Fe5Sn (P-3m1), (10-10) surface, 7.1 Å film | r2SCAN | net magnetic moment 2.32 μB/atom
Mn3Pt (Pm-3m), (311) slab, film 4.3 angstroms in thickness | HSE06 (remark: doubtful: the result may owe much to the strain of another method's geometry) | net magnetic moment 3.24 μB/atom
ScFeO3 (Pnma) | r2SCAN | net magnetic moment 1.00 μB/atom
Fe5Ir (Cmmm) | PBEsol+SOC | net magnetic moment 2.14 μB/atom
Rh2Co5 (R-3m), (11-20) slab, film 5.1 angstroms in thickness | PBEsol | net magnetic moment 1.56 μB/atom
TmPtSb (F-43m) | HSE06 | net magnetic moment 0.63 μB/atom
In2VO5 (Cmcm) | PBEsol | net magnetic moment 0.12 μB/atom
Mn2Rh2CoIrSi2 (P-4m2) | r2SCAN+rVV10 | net magnetic moment 1.25 μB/atom
LuMn2Ge2 (I4/mmm) | HSE06 | net magnetic moment 1.43 μB/atom
MnCoFe3Ni3 (I4mm) | HSE03 | net magnetic moment 2.14 μB/atom
Pd5Ni (R32), (10-10) slab, film 4.0 angstroms in thickness | vdW-DF2 | net magnetic moment 0.48 μB/atom
Sb2CrS6 (C2/m) | r2SCAN+rVV10 | net magnetic moment 0.27 μB/atom
FeCo3 (I4/mmm), (100) slab, film 8.7 angstroms in thickness | HSE06 | net magnetic moment 2.19 μB/atom
CrClBr2 (C2/m) | LAK | net magnetic moment 0.75 μB/atom
CrMn2Si (P4/mmm), (110) surface, 3.9 Å film | r2SCAN (remark: doubtful) | net magnetic moment 0.79 μB/atom
NiAgCu4 (P-3m1), (11-20) slab, film 7.8 angstroms in thickness | vdW-DF-C09 | net magnetic moment 0.05 μB/atom
Fe3Pt2Ni (P4/mmm), (110) slab, film 3.7 angstroms in thickness | HSE06 | net magnetic moment 1.97 μB/atom
Mn2Pd3 (I4/mmm), (001) surface, 15.5 Å film | r2SCAN+rVV10 (remark: not the ground state) | net magnetic moment 1.88 μB/atom
Mn2Rh3Si (Cmmm), (010) slab, film 18.9 angstroms in thickness | PBEsol | net magnetic moment 1.46 μB/atom
CsMoO3 (P21/m), (110) surface, 8.0 Å film | HSE06 | net magnetic moment 0.20 μB/atom
Cu3SnO4 (I4mm) | LDA | net magnetic moment 0.00 μB/atom
MnAu2Ga (Fm-3m), (110) slab, film 6.7 angstroms in thickness | r2SCAN | net magnetic moment 1.12 μB/atom
EuPdGe3 (I4mm), (100) slab, film 4.4 angstroms in thickness | r2SCAN | net magnetic moment 1.47 μB/atom
MnRhAs (P63mc) | PBEsol | net magnetic moment 1.12 μB/atom